ordered PtGe0.5Si0.5(100) surface (Pmn2_1), 5.5 Å film by DFT (PBEsol) → E_surf 1.53 J/m²
Nb4CN2 (I4/mmm), (100) surface, 11.1 Å film by DFT (r2SCAN) (remark: doubtful: it includes the strain energy of another functional's geometry) → E_surf 1.72 J/m²
SrLaGaO4(100) surface (I4mm), 9.6 Å film by DFT (PBEsol) → E_surf 1.14 J/m²
AlFe2Si (Fm-3m), (110) surface, 5.9 Å film by DFT (LDA) (remark: doubtful: it includes the strain energy of another functional's geometry) → E_surf 2.68 J/m²
AgCuIn4 (I422), (100) surface, 10.2 Å film by DFT (PBEsol) → E_surf 0.71 J/m²
Cd3SeS2 (Imm2), (100) surface, 8.4 Å film by PET-OMat-S (machine-learned potential) → E_surf 0.31 J/m²
ordered Ta0.5Nb0.5As0.5P0.5(010) surface (Imm2), 10.2 Å film by DFT (PBE) (remark: doubtful: it includes the strain energy of another functional's geometry) → E_surf 2.46 J/m²
Cd(111) surface (Fm-3m), 17.7 Å film by DFT (PBE) (remark: doubtful: it includes the strain energy of another functional's geometry) → E_surf 0.25 J/m² [measured: Cd (phase not stated): mean surface energy 0.675 J/m² (563 to 573 K)]
HfTa4C5(100) surface (C2/m), 18.2 Å film by DFT (PBEsol) → E_surf 3.92 J/m²
Ti2GaSi(010) surface (Pmc2_1), 10.2 Å film by SevenNet-l3i5 (machine-learned potential) → E_surf 1.90 J/m²
Co2AlSi2(11-20) surface (P-3m1), 5.8 Å film by DFT (PBEsol) → E_surf 1.89 J/m²
CsCl-type SiRu (Pm-3m), (110) surface, 10.3 Å film by PET-OMat-S (machine-learned potential) → E_surf 1.54 J/m²
beta-NaFeO2-type ZnGeN2(100) surface, 8.2 Å film by DFT (PBE) (remark: doubtful: it includes the strain energy of another functional's geometry) → E_surf 1.56 J/m²
LiMgAs(100) surface (P4/nmm), 9.8 Å film by DFT (PBEsol) → E_surf 0.91 J/m²
ordered In0.2Ga0.6Al0.2As(010) surface (Cm), 8.3 Å film by DFT (PBE) → E_surf 0.55 J/m²
In2O3(100) surface (C2/m), 5.8 Å film by CHGNet 0.3.0 (machine-learned potential) → E_surf 0.55 J/m²
PdCd3(111) surface (Pm-3m), 7.2 Å film by DFT (PBE) (remark: doubtful: it includes the strain energy of another functional's geometry) → E_surf 0.48 J/m²
Hf5ZrN6(10-10) surface (P-62m), 4.7 Å film by PET-MAD-S 1.6 (machine-learned potential) → E_surf 2.82 J/m²
Li2HfN2(10-11) surface (P-3m1), 5.0 Å film by DFT (PBE) → E_surf 1.30 J/m²
TaWSi4 (Cmmm), (010) surface, 8.0 Å film by SevenNet-l3i5 (machine-learned potential) → E_surf 1.46 J/m²
ordered In0.5Ga0.5P(11-20) surface (P3m1), 6.1 Å film by DFT (PBEsol) (remark: doubtful: it includes the strain energy of another functional's geometry) → E_surf 0.69 J/m²
ordered Ga0.5Al0.5Sb0.75As0.25(11-20) surface (R3m), 6.5 Å film by PET-OMAD-S (machine-learned potential) → E_surf 0.57 J/m²
Nb5V2(100) surface (C2/m), 4.6 Å film by DFT (r2SCAN) (remark: doubtful: it includes the strain energy of another functional's geometry) → E_surf 2.32 J/m²
monoclinic Ga2O3(100) surface, 17.9 Å film by RPBE (remark: doubtful: it includes the strain energy of another functional's geometry) → E_surf 0.24 J/m²